Computed values

formula, symmetry, case, functional, remark, result
WTa₂Ge₆, C222, -, DFT-r2SCAN, -, interband ε2 (3 eV) 25; interband ε2 (5 eV) 18
Al₂La₆CO, Fm-3m, -, DFT-r2SCAN, -, nearest neighbours (La–C) 2.55 Å; nearest neighbours (La–O) 2.58 Å; nearest neighbours (La–Al) 3.63 Å
NpTmCs₂Se₄, P2/m, -, r²SCAN+rVV10, -, site moments without 4f moments (Np) 3.73 μB
Pd₂RuTi₃, P4/mmm, -, DFT-r2SCAN, "metallic, and in good metals electrons carry most of the heat", bulk over shear modulus 2.87; longitudinal sound speed 5.58 km/s; transverse sound speed 2.72 km/s; mean sound speed 3.06 km/s; Debye temperature 367 K; minimum lattice thermal conductivity 0.99 W/(m K)
ZnRhBa₂N, P4/mmm, -, r²SCAN+rVV10, -, mean Bader charge (Ba) 1.17 e; mean Bader charge (Rh) -0.32 e; mean Bader charge (Zn) -0.76 e; mean Bader charge (N) -1.27 e
La2MgN2, I4/mmm, -, DFT-r2SCAN, -, nearest neighbours (Mg–N) 2.22 Å; nearest neighbours (La–N) 2.47 Å
BiSc₆Sb₂As₃, C2/m, -, DFT-r2SCAN, -, volume 23 Å³/atom
In₃Sc₄Si, Pmm2, -, DFT-r2SCAN, -, states at the Fermi level per eV per atom of its element (Sc 3d) 1.22; states at the Fermi level per eV per atom of its element (In 5s) 0.015; states at the Fermi level per eV per atom of its element (In 5p) 0.38; states at the Fermi level per eV per atom of its element (Si 3p) 0.18
Cu₂La₅Ge, I4/mcm, -, DFT-r2SCAN, -, formation energy -0.3 eV/atom
La6Sn2Ge, Amm2, 119Sn Mössbauer spectrum, DFT-r2SCAN, -, isomer shift against CaSnO3 or SnO2 (Sn) 1.87 mm/s; quadrupole splitting (Sn) -0.34 mm/s; field gradient Vzz (Sn) 3.60 ×10²¹ V/m²; field gradient's asymmetry (Sn) 0.94
Cr₂FeCuO₇, P1, -, r²SCAN+U, -, elastic constant (C45) -0.7 GPa; elastic constant (C46) 3.1 GPa; elastic constant (C56) -0.8 GPa
KRb₆Cs₂F, P1, -, DFT-r2SCAN, -, volume 82 Å³/atom
W₄MgSr₆O₁₈, P1, -, r²SCAN+U, -, electron density of states mass 12 m_e; effective density of conduction states at 300 K 1.1e+21 per cm³; distance to the next conduction band 0.02 eV; hole mass 41 m_e; hole density of states mass 17 m_e; effective density of valence states at 300 K 1.8e+21 per cm³
IrNiCoTi, Pmmm, -, DFT-r2SCAN, -, nearest neighbours (Co–Ir) 2.60 Å; nearest neighbours (Ti–Ni) 2.60 Å
C₁₆H₁₄Br₂N₂, P2₁/c, -, r²SCAN+rVV10, -, formation energy 0.0 eV/atom
Bi₃Ca₆As, P2₁/c, -, r²SCAN shifted to the HSE06 gap + SOC, -, refractive index at long wavelengths 3.18; electronic permittivity 10.1; refractive index at 589 nm 3.66; birefringence at long wavelengths 0.096; birefringence at 589 nm 0.281; onset of direct absorption at 1 per μm 1.03 eV